formula; system; functional; remark; ²H C_Q [MHz]; EFG asymmetry parameter η
InGaZnO4 in a low-density amorphous state at 5.24 g/cm³; "H atom (neighbours Ga at 1.52 Å (which has 3 O), Zn at 1.94 Å (4 O); nearest O at 2.05 and 2.73 Å) at an O vacancy holding one H (charge -1; as H on metal; the missing O was bonded to 1 In, 2 Ga and 1 Zn; nearest metals Zn at 1.6 Å, In at 2.0 Å, Ga at 2.3 Å, In at 3.2 Å and Ga at 3.4 Å)"; DFT-r2SCAN; "such values missed their lab check, which had only other elements; a learned potential made the glass; it may ionize in a larger cell; metals trap two of the electrons, and in HSE06 such forms are almost never as stable as charge +1"; 0.085; 0.19